Simulation summary

1. Al–Zr–Hf–O glass (20.6 at.% Al, 14.3 at.% Zr, 1.8 at.% Hf and 63.2 at.% O): r²SCAN+rVV10 (remark: a learned potential made the glass) harmonic phonon specific heat at 100 K 0.181 J/g·K, harmonic phonon specific heat at 150 K 0.301 J/g·K, harmonic phonon specific heat at 200 K 0.402 J/g·K, harmonic phonon specific heat at 250 K 0.482 J/g·K, harmonic phonon specific heat at room temperature 0.542 J/g·K, harmonic phonon specific heat at 400 K 0.623 J/g·K
2. AsTeSe glass (atomic ratio As:Te:Se = 5:9:86): r²SCAN+rVV10 (remark: a learned potential made the glass) harmonic phonon specific heat at 100 K 0.222 J/g·K, harmonic phonon specific heat at 150 K 0.257 J/g·K, harmonic phonon specific heat at 200 K 0.274 J/g·K, harmonic phonon specific heat at 250 K 0.282 J/g·K, harmonic phonon specific heat at room temperature 0.287 J/g·K, harmonic phonon specific heat at 400 K 0.293 J/g·K